DFT results

## In3P2SI (Pmn21)
r2SCAN+rVV10, averaged at 300 K results
avg. m_h*: 0.91 mₑ

## AgCdBr3 (R-3)
HSE06 results
calculated band gap: 3.2 eV

## Nb5W (P2/m)
r²SCAN results
magnetic moment per atom: 0.0 Bohr magnetons per atom

## ZnNbVO6 (Cm)
r²SCAN results
magnetic moment per atom: 0.0 Bohr magnetons per atom

## NaSrYWO6 (F-43m)
r²SCAN results
maximum eigenvalue of the hole effective-mass tensor: 2.34 mₑ
splitting between the top two valence bands at the VBM: 0.00 eV
minimum CB to CB+1 separation ΔE_min around the CBM: 0.00 eV
closest approach in energy of the top valence band to the next lower band around the VBM: 0.00 eV

## Na2O2 (I41/a)
r2SCAN+rVV10 results
calculated direct band gap: 2.77 eV

## YCuAs2 (P4/nmm)
r2SCAN, from the optical spectrum results
ħω_p (Drude): 5.31 eV

## RhH (P42/mmc)
PBEsol results
cell volume per atom: 9 Å3/atom

## MgCuSn (F-43m)
r²SCAN results
Drude plasma frequency calculated with r2SCAN: 7.12 eV
line resistivity at 8 nm linewidth and 300 K (square cross-section, r2SCAN): 16.8 μΩ cm
electrical resistivity due to phonon scattering at 77 K, calculated with Ziman's formula and the r2SCAN functional: 0.91 μΩ cm
temperature coefficient of the phonon-limited resistivity at 300 K: 0.36 % per K
Drude relaxation time at 300 K (r2SCAN): 16.6 fs
r2SCAN electrical resistivity anisotropy ratio (max/min): 1

## KAlSiO4 (I-4)
r²SCAN results
magnetic moment per atom: 0.0 Bohr magnetons per atom

## AgPbOBr (P4/nmm)
r2SCAN+rVV10 results
static ε_r: 14

## CsKCl2F2 (I4mm)
r²SCAN results
remark: without LO-TO splitting
ω_max(Γ): 416 cm-1

## K2Sr2OI4 (Ibam), temperature: 300
Boltzmann equation in PET-MAD, on a structure that the potential relaxed and DFT didn't results
mean phonon thermal conductivity κ_ph at 300 K from the Peierls-Boltzmann equation with a learned interatomic potential: 0.50 W/mK
κ_L along the highest-κ_L direction (BTE, MLIP, 300 K): 0.85 W/mK
lattice thermal conductivity along the least conductive direction at 300 K (BTE, machine-learned potential): 0.31 W/mK
max/min LTC anisotropy at 300 K (MLIP-BTE): 2.80
average lattice thermal conductivity without isotope scattering at 300 K from the Boltzmann transport equation with a machine-learned interatomic potential: 0.50 W/mK
mean relative phonon linewidth at 300 K (BTE, machine-learning potential): 7.6 %

## Ti2Ta2S5 (R3m)
r2SCAN+D4 results
width of the spectral range with hyperbolic behavior: 0.00 eV
CIE 1976 a,b chroma: 14
CIELAB L*: 61
a* (CIE 1976 L*a*b*): 13
b* value: -4
lowest principal plasma energy: 0.30 eV

## fluorite-type NbH2 (Fm-3m)
r²SCAN results
r2SCAN electron-phonon resistivity at 300 K in the lowest-resistivity direction: 13.47 μΩ cm
r2SCAN electrical resistivity anisotropy ratio (max/min): 1
resistivity due to phonon scattering at 77 K, calculated with Ziman's formula: 1.73 μΩ cm
temperature coefficient of resistivity (TCR) due to electron-phonon scattering at 300 K, calculated with r2SCAN: 0.394 % per K
Drude relaxation time at 300 K (r2SCAN): 9.9 fs
Drude plasma frequency calculated with r2SCAN: 6.06 eV

## Ru3Rh3Ge8 (I-4)
r²SCAN results
E_f: -0.4 eV per atom